First-principles data

| Compound | System | Method | Remark | Core-level O 1s binding-energy shift (relative to its element's mean in the defect-free film) [eV] |
|---|---|---|---|---|
| amorphous InGaZnO4 of low density (4.75 g/cm³) | O atom (neighbours Ga at 1.82 Å (which has 4 O), Zn at 1.95 Å (4 O), In at 2.02 Å (6 O), In at 2.61 Å (6 O); 3.82 Å from the defect) at an O vacancy (charge +2; the missing O was bonded to 1 In, 1 Ga and 1 Zn; nearest metals Zn at 2.3 Å, In at 3.3 Å, Ga at 3.3 Å and In at 3.6 Å) | LAK ΔSCF on r2SCAN geometries | not checked against measurements; a learned potential made the glass; without the cell's charged background, about 0.2 eV higher per unit of positive charge | 0.07 |